{"compound": "cubic Hf3N4", "space_group": "I-43d", "system": "neutral H interstitial, 28-atom cell", "method": "r2SCAN", "maximum displacement of a host atom from its unrelaxed position [Å]": 0.156}
{"compound": "Ti2RhSi2", "space_group": "P4/mbm", "method": "MACE-MPA-0 (machine-learned potential)", "mean atomic volume [Å3/atom]": 14.5}
{"compound": "Hg₂ZnSTe₂", "space_group": "P3m1", "system": "substitutional lithium impurity at the mercury site (next to 4 Te), 1 in 8", "method": "vdW-DF-C09", "remark": "doubtful", "total magnetic moment per cell [Bohr magnetons]": 0.004, "maximum local spin moment [Bohr magnetons]": 0.001}
{"compound": "Au₆Cu₃Ga₂", "space_group": "P-1", "system": "(1 0 0)-oriented surface, 4.6 Å film", "method": "HSE06", "remark": "doubtful: it includes the strain energy of another functional's geometry", "E_surf [J m⁻²]": 0.96}
{"compound": "Ti₂MoBi", "space_group": "P4/mmm", "system": "neutral antisite molybdenum on the titanium sublattice, 32-atom cell, from the pure elements", "method": "LDA", "remark": "doubtful: it includes the strain energy of another functional's geometry", "E_f [eV]": 1.35}
{"compound": "Au₂GaSn₂", "space_group": "Cmc2₁", "method": "HSE06", "remark": "doubtful: it includes the strain energy of another functional's geometry", "formation energy per atom [eV per atom]": -0.11}
{"compound": "In3Ga3AlP7", "space_group": "R3m", "system": "Zn substituting for In (site 3 of 3), 1 in 9", "method": "HSE06", "substitutional energy [eV]": 0.76}
{"compound": "hexagonal titanium diboride", "system": "substitutional niobium impurity at the titanium site, 12.5% Nb", "method": "LDA (VWN)", "D(E) averaged from about 0.4 eV below to about 0.4 eV above EF [states/eV per atom]": 0.178}
{"compound": "BaSr₃Zr₄O₁₂", "space_group": "Pm", "system": "substitutional niobium impurity at the zirconium site (site 1 of 2), 1 in 8", "method": "PET-OMat-S+D3(BJ) (machine-learned potential)", "substitutional energy [eV]": 2.71}
{"compound": "Al₅GaN₂As₄", "space_group": "Cm", "method": "PBEsol", "D(E) averaged from about 0.4 eV below to about 0.4 eV above EF [states/eV per atom]": 0.137}
{"compound": "Hf₃Te₂", "space_group": "I4/mmm", "system": "substitutional tin impurity at the hafnium site (10-fold site), 1 in 15", "method": "r2SCAN", "D(E) averaged from about 0.4 eV below to about 0.4 eV above EF [states/eV per atom]": 0.472}
{"compound": "yttrium orthoaluminate", "space_group": "Pnma", "system": "substitutional tin impurity at the yttrium site, 1 in 8", "method": "mBEEF", "calculated maximum gap around the Fermi energy [eV]": 3.112, "calculated E_LUMO − E_HOMO [eV]": 0.575}
{"compound": "In₅GaSe₃S₃", "space_group": "Cm", "system": "2D sheet, 1 layer", "method": "rev-vdW-DF2", "EA [eV]": 4.58}
{"compound": "Ge5Si7C4", "space_group": "P1", "system": "neutral Si vacancy (site 1 of 7), 32-atom cell, from the pure elements", "method": "r2SCAN", "remark": "doubtful: a label or description may not fit the structure that was computed", "E_f [eV]": 0.56}
{"compound": "BaRh2In9", "space_group": "P6/mmm", "system": "Hg substituting for In (10-fold site), 1 in 18", "method": "HISS", "D(E) averaged from about 0.4 eV below to about 0.4 eV above EF [states/eV per atom]": 0.187}
{"compound": "LiErS2", "space_group": "R-3m", "system": "(11-20) surface, 3.9 Å film", "method": "PBEsol", "average distance from each atom to its closest neighbor [Å]": 2.417, "height difference between the highest and lowest nuclei in the film [Å]": 2.074, "shortest interatomic distance d_min [Å]": 2.381}